DFT results

orthorhombic Ag3 B1 Ga2 O12 Zn6 in I222 / DFT (r2SCAN) / maximum first-shell bond length around zinc: 2.010 Å
orthorhombic O3 Pb1 Zn2 in Immm / hybrid DFT (HSE06) / maximum first-shell bond length around zinc: 2.135 Å
MgZnTe2 in Pmn21, +3% uniaxial strain along [100] / hybrid DFT (HSE06) / maximum first-shell bond length around zinc: 2.713 Å / mean transverse normal strain: -0.885 %
Ta3ZnN in Cmcm, at 4 GPa / DFT (r2SCAN) / maximum first-shell bond length around zinc: 2.718 Å / ΔV/V0: -1.575 %
orthorhombic Ge1 N4 Sn1 Zn2 in Pmn21, (010) in-plane biaxial strain of +0.75% / hybrid DFT (HSE06) / maximum first-shell bond length around zinc: 2.073 Å / lattice strain perpendicular to the (010) planes: -0.530 %
orthorhombic Ni1 Pd1 Zn10 in Imm2, uniaxial [010] strain of +1.5% / DFT (r2SCAN) / maximum first-shell bond length around zinc: 2.791 Å / mean transverse normal strain: -0.514 %